With rev-vdW-DF2, we obtain for SiH3 adsorbed on Si-terminated Mo3Si(110) precovered with 4.4 Cl per nm² (1.35 nm² cell) a sum of net atomic Bader charges over the adsorbate of -0.31 e, a change in work function due to adsorption of -0.24 eV and a largest harmonic frequency of the adsorbed species of 2186 cm-1. Calculations on CHCCCHCCO on Ir(100) with rev-vdW-DF2 yield a sum of net atomic Bader charges over the adsorbate of -0.80 e, a work function change upon adsorption at one adsorbate per 1.19 nm² of -0.30 eV and a largest harmonic frequency of the adsorbed species of 3048 cm-1. With rev-vdW-DF2, we obtain for BHF on Rh(100) (remark: some starts fell apart, so it may be short-lived) a sum of net atomic Bader charges over the adsorbate of 0.02 e, a work function change upon adsorption at one adsorbate per 1.16 nm² of 0.17 eV and a largest harmonic frequency of the adsorbed species of 2332 cm-1. With rev-vdW-DF2, we obtain for H2 adsorbed on Ru(0001) precovered with 11.8 F per nm² (1.02 nm² cell) a sum of net atomic Bader charges over the adsorbate of 0.01 e, a change in work function due to adsorption of -0.01 eV and a largest harmonic frequency of the adsorbed species of 4289 cm-1.